Simulation summary

crystal & case & functional & remark & result \\
\hline
TiO2 (rutile phase, 8-f.u. supercell, 4 Ti replaced with Zr) & SG Cm, 1 SQS cell, unstressed, ideal-rutile axes a ≤ b & r2SCAN+rVV10 & not checked against measurements; its symmetry isn't settled; undoped rutile TiO2 comes out much too soft; includes local shifts around the defects & average polar displacement of Ti along a 0.041 Å; mean polar displacement Δ_Ti along b 0.041 Å; average c-axis polar displacement of titanium atoms 0.029 Å \\
perovskite SrTiO3 supercell of 4 formula units with 2 Ti replaced by Nb and 1 Sr removed & lowest-energy configuration found, zero stress, space group C2, pseudocubic axes with a ≤ b ≤ c & DFT (LDA) & not checked against measurements; omits the quantum motion that keeps real SrTiO3 non-polar; includes local shifts around the defects & average polar displacement of Ti along a 0.000 Å; mean polar displacement Δ_Ti along b 0.000 Å; average c-axis polar displacement of titanium atoms 0.070 Å \\
perovskite (SrTiO3)_8 containing 5 substitutional Ca at Sr positions & single SQS realization in space group Pm, no external stress, a ≤ b ≤ c in the pseudocubic frame & r2SCAN+rVV10 & not checked against measurements; the perovskite cell's tilts and polarity may come from its cation order; omits the quantum motion that keeps real SrTiO3 non-polar; includes local shifts around the defects & average polar displacement of Ti along a 0.000 Å; mean polar displacement Δ_Ti along b 0.061 Å; average c-axis polar displacement of titanium atoms 0.053 Å \\
rutile TiO2 supercell (8 formula units) with 2 La and 1 W substituting for Ti atoms & space group P1, lowest-energy configuration sampled, fully relaxed at zero pressure, a ≤ b in the parent rutile frame & DFT-PBEsol & not checked against measurements; the rutile cell is partly reconstructed; undoped rutile TiO2 comes out much too soft; includes local shifts around the defects & average polar displacement of Ti along a 0.057 Å; mean polar displacement Δ_Ti along b 0.077 Å; average c-axis polar displacement of titanium atoms 0.233 Å; P_ionic from formal oxidation states 30.7 μC/cm2 \\